DFT results

α-Al2O3 (space group R-3c), Os on Al's site, charge -2, spin 1/2, about C1 symmetry, nucleus: Al with 6 O at 1.79 to 2.15 Å, 2.59 Å from the atom with the most spin by PBEsol on HSE06 geometries (remark: this charge is never the stable one; the isotropic part lacks core polarization) -> ²⁷Al isotropic hyperfine coupling constant 52.4 MHz, axial part b of the aluminum-27 hyperfine interaction (A∥ = A_iso + 2b) 2.19 MHz